Calculated properties

At the PET-OMat-S (machine-learned potential) level, Ga2Mg5Rh4 (P-1, no. 2) shows a formation enthalpy of -0.51 eV atom⁻¹. At the optB88-vdW level, a (100)-oriented Sc5Se4Si surface (I4/m, no. 87) (slab thickness = 8.6 Å) shows an average DOS within approximately ±0.2 eV of the Fermi level of 0.547 states/eV per atom. According to DFT-PBEsol, a neutral copper antisite on the yttrium site (Cu_Y) in Cu3Ni2Y2 (C2/m, no. 12) (28-atom supercell) has an average outward relaxation of the first-neighbor shell around the defect of -0.047 Å and a largest displacement of a host atom of 0.324 Å. According to DFT-r2SCAN, a gold substitutional on palladium (Au_Pd) in AgPdZn2 (P4/mmm, no. 123) (1/8 substitution) has an average DOS within approximately ±0.4 eV of the Fermi level of 0.306 states/eV per atom. At the HISS level, a (11-20)-oriented Br6CdCsSc surface (P312, no. 149) (slab thickness = 14.0 Å) shows an IP of 8.13 eV. According to DFT-r2SCAN, a (010)-oriented CsHO surface (Pnma, no. 62) (slab thickness = 8.6 Å) has a calculated bandgap energy of 2.93 eV. At the HSE06+D3(BJ) level, AlGaSn2Te2 (P2/m, no. 10) shows a mixing energy relative to GaSnTe and AlSnTe in the R-3m structure of -1.928 meV/atom. According to SevenNet-0 (machine-learned potential), AlGa3Ni8Sc2Ti2 (Cm, no. 8) has a B0 of 136 GPa. At the rev-vdW-DF2 level, Ge2Ti3Zr (Fmm2, no. 42) shows an average DOS within approximately ±0.4 eV of the Fermi level of 0.990 states/eV per atom. According to vdW-DF-cx, the (11-20) surface of Al3BN2P2 (P3m1) (6.6 Å film) has an E_vac − E_CBM of 3.48 eV. At the DFT-HSE06 level, a lead substitutional on indium (Pb_In) (next to 9 In) in CoIn8 (P31m, no. 157) (1/24 substitution) shows a ΔE_sub of 0.12 eV. At the r2SCAN+D3(BJ)-ATM level, a (010)-oriented AgBr4H2Rb surface (I222, no. 23) (slab thickness = 8.1 Å) shows an E_vac − E_CBM of 2.46 eV. At the DFT-PBEsol level, a neutral tin antisite on the indium site (Sn_In) (site 2 of 4) in BiIn9Sn2 (P4/mmm, no. 123) (24-atom supercell) shows an average DOS within approximately ±0.4 eV of the Fermi level of 0.500 states/eV per atom. According to PET-OMat-S+D3(BJ) (machine-learned potential), Sc2CrH6 (Fm-3m) has a formation enthalpy of -0.58 eV atom⁻¹. According to DFT-PBEsol, BeCdHg2Te4 (I-42m, no. 121) has an isotropic aggregate VS of 1.619 km s⁻¹ and an elastic-constant Debye temperature TD of 172.3 K. According to OFR2, a (010)-oriented Co2LaY surface (Amm2, no. 38) (slab thickness = 10.0 Å) (remark: doubtful: it includes the strain energy of another functional's geometry) has a surface formation energy of 1.35 J/m2. According to DFT-HSE06, the (10-10) surface of Mg3CuAl3Ge2 (P-62m) (5.8 Å film) (remark: doubtful: it includes the strain energy of another functional's geometry) has a surface formation energy of 1.00 J/m2. According to optB86b-vdW, Bi substituting for Pb (next to 6 Te) in Pb3Sn3SeTe5 (P2/m) (1 in 6) (remark: doubtful: it includes the strain energy of another functional's geometry) has a ΔE_sub of 0.89 eV. According to DFT-PBEsol, a titanium substitutional on molybdenum (Ti_Mo) in MoV7 (R-3m, no. 166) (1/4 substitution) has an average DOS within approximately ±0.4 eV of the Fermi level of 1.485 states/eV per atom. At the HISS level, the (10-11) surface of BaCaBiBr (R-3m) (9.0 Å film) shows a calculated bandgap energy of 2.21 eV. According to DFT-r2SCAN, a (100)-oriented Cu2O2S2Sr2Zn surface (I4/mmm, no. 139) (slab thickness = 7.9 Å) has an IP of 4.17 eV. At the DFT-r2SCAN level, a neutral hafnium vacancy (Vac_Hf) in HfV4Zr (F-43m, no. 216) (vs. pure elements, 24 atoms/cell) shows an E_form of 2.92 eV. According to rVV10, a neutral phosphorus antisite on the selenium site (P_Se) (6-fold site) in P2Se4Zr5 (C2/m, no. 12) (vs. pure elements, 33 atoms/cell) has an E_form of -0.12 eV. At the DFT-PBEsol level, BaNi3 (P6_3/mmc, no. 194) shows a formation enthalpy of 0.00 eV atom⁻¹. At the rSCAN level, Li substituting for Mg (site 1 of 2) in Mg2Cd3ZnTe6 (Cm) (25% Li) shows a calculated HOMO-LUMO energy gap ΔEHL of 0.000 eV. At the PET-OMat-S (machine-learned potential) level, Se substituting for P (site 2 of 3) in La2Pd3AuP4 (C222) (1 in 12) shows a ΔE_sub of 0.45 eV. According to DFT-r2SCAN, Au3Sc3SnZn2 (Amm2, no. 38) has a ρ of 9.534 g/cm3, an average nearest-neighbor distance of 2.719 Å, a mean interatomic distance between tin and its 12 nearest neighbouring atoms of 3.113 Å and a mean interatomic distance between zinc and its 12 nearest neighbouring atoms of 3.017 Å. According to r2SCAN+rVV10, Ti4Ta3NbC8 (P-1) has an average DOS within approximately ±0.4 eV of the Fermi level of 0.289 states/eV per atom. At the HSE06+D3(BJ) level, a freestanding sheet of Mo3S6Se4W2 (Cm, no. 8) (1L) shows a calculated direct band gap of 2.059 eV and a harmonic mean of the directional hole effective masses of 0.459 m₀. At the DFT-PBEsol level, Pd5Sn (R32, no. 155) shows a mean atomic volume of 15.3 A^3/atom. At the r2SCAN+SOC level, a neutral calcium antisite on the platinum site (Ca_Pt) (13-fold site) in B2Ba2CaPt7 (C2/m, no. 12) (vs. pure elements, 36 atoms/cell) (remark: doubtful: it includes the strain energy of another functional's geometry) shows an E_form of 1.81 eV. At the DFT-HSE06 level, a (100)-oriented H4Na2Pd surface (I4/mmm, no. 139) (slab thickness = 13.1 Å) shows a surface formation energy of 0.34 J/m2.